DFT results

When C21H16FN (space group P-1) is calculated with r²SCAN+rVV10, the valence-band hole effective mass at an angle of 13° to the reciprocal axis c* is 3.6 m_e and the m_h* (∥ b) is 7.6 m_e.
We ran DFT (r2SCAN) on BaCuAg (space group P-6m2) and found that its plasma energy ħω_p is 4.11 eV, its square root of the mean-square Fermi velocity is 6.89 ×10⁵ m/s, its λ × ρ_0 is 21.1 ×10⁻¹⁶ Ω m², its min. plasma freq. is 3.38 eV, its maximum plasma frequency is 4.43 eV and its product of resistivity and electron mean free path along the most favourable axis is 18.7 ×10⁻¹⁶ Ω m².
When C14H24N6Rb2 (space group P-1) is calculated with r²SCAN+rVV10, the stiffness matrix element C11 is 27.9 GPa, the stiffness matrix element C12 is 13.0 GPa, the stiffness matrix element C13 is 7.2 GPa, the stiffness matrix element C22 is 33.7 GPa, the stiffness matrix element C23 is 4.6 GPa and the stiffness matrix element C33 is 34.1 GPa.
We ran DFT (r2SCAN) on CaYIO6 (space group P-31c) and found that its basal-plane hole effective mass is 10 m_e and its hole mass parallel to the c-axis is 3.7 m_e.